Calculated properties

Crystal  Symmetry  Case  Method  Remark  Result
Ga2AlN3  P-4m2, No. 115  carbon substitutional on nitrogen (site 1 of 3), 1 in 24  optB88-vdW  doubtful  net spin magnetic moment per cell 0.334 Bohr magnetons; maximum spin magnetic moment on a single atom 0.090 Bohr magnetons
K5LiSb2  R-3m  Cd substituting for Li, 1 in 4  HSE06  doubtful  net spin magnetic moment per cell 1 Bohr magnetons
pyrite-type magnesium dioxide  -  boron substitutional on oxygen, 3.12% B  PBEsol  -  net spin magnetic moment per cell 1 Bohr magnetons; maximum spin magnetic moment on a single atom 0.121 Bohr magnetons
pyrite-type GeN2  Pa-3, No. 205  silver substitutional on germanium, 1 in 16  mBJ  -  net spin magnetic moment per cell 1 Bohr magnetons; maximum spin magnetic moment on a single atom 0.296 Bohr magnetons
perovskite YGaO3  -  phosphorus substitutional on oxygen (4-fold site), 1 in 24  BEEF-vdW  -  net spin magnetic moment per cell 1 Bohr magnetons; maximum spin magnetic moment on a single atom 0.335 Bohr magnetons
rock salt chromium mononitride  -  magnesium substitutional on chromium, 1 in 16  HSE06  not the ground state; doubtful  net spin magnetic moment per cell 44 Bohr magnetons
Li2RhO2F  P-3m1, No. 164  neutral rhodium vacancy defect, 54-atom cell  PBEsol  -  net spin magnetic moment per cell 3 Bohr magnetons; maximum spin magnetic moment on a single atom 0.252 Bohr magnetons
Ba4As2ClI  P2/m, No. 10  sulfur substitutional on chlorine, 1 in 4  PBEsol  -  net spin magnetic moment per cell 0.999 Bohr magnetons; maximum spin magnetic moment on a single atom 0.238 Bohr magnetons
AgCu2PS4  Pmn21  Pd substituting for Cu, 1 in 8  r2SCAN  -  net spin magnetic moment per cell 1 Bohr magnetons; maximum spin magnetic moment on a single atom 0.432 Bohr magnetons
Ca2NBr  R-3m  neutral N vacancy, 28-atom cell  PBEsol  doubtful  net spin magnetic moment per cell 0.006 Bohr magnetons; maximum spin magnetic moment on a single atom 0.000 Bohr magnetons
MgVO3  Cmcm  Na substituting for Mg, 1 in 6  HISS  -  net spin magnetic moment per cell 5 Bohr magnetons; maximum spin magnetic moment on a single atom 0.802 Bohr magnetons
HfMn4Al  F-43m, No. 216  neutral hafnium vacancy defect, 24-atom cell  r2SCAN  doubtful  net spin magnetic moment per cell 18.95 Bohr magnetons
AgCNS  Pnnm  Sb substituting for S, 1 in 16  r2SCAN  doubtful: the cell isn't fully relaxed  net spin magnetic moment per cell 1 Bohr magnetons; maximum spin magnetic moment on a single atom 0.122 Bohr magnetons
In2Ga2AsSb3  Pm, No. 6  neutral arsenic self-interstitial, 32-atom cell  MS1  -  net spin magnetic moment per cell 0.999 Bohr magnetons; maximum spin magnetic moment on a single atom 0.146 Bohr magnetons
half-Heusler lithium magnesium nitride  -  neutral nitrogen vacancy defect, 48-atom cell  DD-r2SCANH  doubtful  net spin magnetic moment per cell 0.250 Bohr magnetons; maximum spin magnetic moment on a single atom 0.005 Bohr magnetons
ZnN6  C2, No. 5  chlorine substitutional on zinc, 12.5% Cl  optB88-vdW  -  net spin magnetic moment per cell 1 Bohr magnetons; maximum spin magnetic moment on a single atom 0.184 Bohr magnetons